HSE gives Pd₅Ni in C2/m, #12 a mean atomic volume of 15 Å^3/atom.
MACE-MPA-0 (machine-learned potential) gives CaLa₂Ni₄Ga₂ in C2/m, #12 a mean atomic volume of 20 Å^3/atom.
MACE-MPA-0 (machine-learned potential) gives Ag2AuIn in Fm-3m a mean atomic volume of 19 Å^3/atom.
GGA-PBEsol predicts that Pt₂Ni₅ in I4/mmm, #139 has a mean atomic volume of 12 Å^3/atom.
PET-OMAD-S (machine-learned potential) gives BaCaCd in P2₁/m, #11 a mean atomic volume of 40 Å^3/atom.
GGA-PBEsol gives Li₄Ga₄S₄TeSe₃ in P1, #1 a mean atomic volume of 22 Å^3/atom.
GGA-PBEsol predicts that Ta₂Fe₃Co in P6₃/mmc, #194 has a mean atomic volume of 12 Å^3/atom.
GGA-PBEsol predicts that TiCo₇Ni in Imm2, #44 has a mean atomic volume of 11 Å^3/atom.
GGA-PBEsol predicts that SrBiO₂Cl in P2₁/m, #11 has a mean atomic volume of 21 Å^3/atom.
r²SCAN predicts that Fe8N in I4/mmm has a mean atomic volume of 11 Å^3/atom.
MACE-MPA-0 (machine-learned potential) gives PtPd₂Tl in P4/mmm, #123 a mean atomic volume of 17 Å^3/atom.
HSE predicts that Al2S3 in I41md has a mean atomic volume of 24 Å^3/atom.